{"formula": "alpha-quartz SiO2", "sg": "P3221, no. 154", "case": "Al_Si–K_i", "xc": "HSE06", "pairing energy for E_F at the VBM (positive means attraction) [eV]": 0.33, "pairing energy for E_F at midgap (positive means attraction) [eV]": 1.27, "pairing energy for neutral defects (positive means attraction) [eV]": 7.42}
{"formula": "monoclinic HfO2", "case": "S_O–Sn_Hf", "xc": "r²SCAN", "remark": "a level of S_O–Sn_Hf may be missing", "pairing energy for S_O^4+ + Sn_Hf^0 -> (S_O–Sn_Hf)^4+ (positive means attraction) [eV]": 0.38, "pairing energy for S_O^2+ + Sn_Hf^0 -> (S_O–Sn_Hf)^2+ (positive means attraction) [eV]": 0.25, "pairing energy for S_O^0 + Sn_Hf^0 -> (S_O–Sn_Hf)^0 (positive means attraction) [eV]": 0.67, "pairing energy for S_O^0 + Sn_Hf^2- -> (S_O–Sn_Hf)^2- (positive means attraction) [eV]": 0.63}
{"formula": "beta-Si3N4", "sg": "P63/m", "case": "Mg on Si's site next to interstitial O", "xc": "HSE06", "remark": "Mg_Si–O_i can rearrange into a lower defect", "pairing energy for Mg_Si^- + O_i^0 -> (Mg_Si–O_i)^- (positive means attraction) [eV]": 1.06, "pairing energy for Mg_Si^2- + O_i^0 -> (Mg_Si–O_i)^2- (positive means attraction) [eV]": 0.69}
{"formula": "bixbyite In2O3", "sg": "Ia-3", "case": "Mg on In's site next to interstitial F", "xc": "HSE06", "remark": "Mg_In–F_i(0) can rearrange into a lower defect; Mg_In–F_i can rearrange into a lower defect; the host may rearrange around Mg_In(+1); F_i(+1) can rearrange into a lower defect; F_i can rearrange into a lower defect", "pairing energy for Fermi level at the host's own trapped hole's level (positive means attraction) [eV]": -0.04}
{"formula": "HfZrO4", "sg": "Pc, no. 7", "case": "La_Hf–La_Zr, ordered alloy", "xc": "HSE06", "remark": "the host may rearrange around La_Hf–La_Zr(+1); the host may rearrange around La_Hf(+1)", "pairing energy for La_Hf^+ + La_Zr^0 -> (La_Hf–La_Zr)^+ (positive means attraction) [eV]": 0.84}
{"formula": "2H-AlN", "case": "Ca_Al–Li_Al", "xc": "PBE0", "pairing energy for Ca_Al^0 + Li_Al^0 -> (Ca_Al–Li_Al)^0 (positive means attraction) [eV]": 1.18, "pairing energy for Ca_Al^- + Li_Al^- -> (Ca_Al–Li_Al)^2- (positive means attraction) [eV]": -0.02, "pairing energy for Ca_Al^- + Li_Al^2- -> (Ca_Al–Li_Al)^3- (positive means attraction) [eV]": -0.86}
{"formula": "zinc-blende AlAs", "case": "Be_Al–H_i", "xc": "HSE06", "remark": "Be_Al–H_i(-2) is lower with its parts further apart", "pairing energy for E_F at the CBM (positive means attraction) [eV]": -0.39}
{"formula": "β-Ga2O3", "case": "N_O–Ti_Ga", "xc": "PBE0", "remark": "N_O–Ti_Ga(+4) may not be converged", "pairing energy for N_O^3+ + Ti_Ga^+ -> (N_O–Ti_Ga)^4+ (positive means attraction) [eV]": -1.40}
{"formula": "cubic diamond (C)", "case": "Ge_C–S_C", "xc": "HSE06", "pairing energy for Ge_C^0 + S_C^2+ -> (Ge_C–S_C)^2+ (positive means attraction) [eV]": -0.75, "pairing energy for Ge_C^0 + S_C^+ -> (Ge_C–S_C)^+ (positive means attraction) [eV]": -0.59, "pairing energy for Ge_C^0 + S_C^0 -> (Ge_C–S_C)^0 (positive means attraction) [eV]": -0.21, "pairing energy for Ge_C^0 + S_C^- -> (Ge_C–S_C)^- (positive means attraction) [eV]": 0.00}
{"formula": "alpha-Al2O3", "sg": "R-3c, no. 167", "case": "C_Al–N_O", "xc": "PBE0", "pairing energy for C_Al^+ + N_O^- -> (C_Al–N_O)^0 (positive means attraction) [eV]": 2.96, "pairing energy for C_Al^- + N_O^- -> (C_Al–N_O)^2- (positive means attraction) [eV]": 1.94}
{"formula": "alpha-quartz GeO2", "case": "Hf_Ge–P_Ge", "xc": "HSE06", "remark": "the host may rearrange around Hf_Ge–P_Ge(-1); the host may rearrange around P_Ge(-1)", "pairing energy for E_F at the CBM (positive means attraction) [eV]": 0.80}
{"formula": "4H-SiC", "case": "P_C–C_i", "xc": "HSE06", "remark": "P_C–C_i(+3) has rearranged away from the named sites", "pairing energy for E_F at the VBM (positive means attraction) [eV]": -0.78}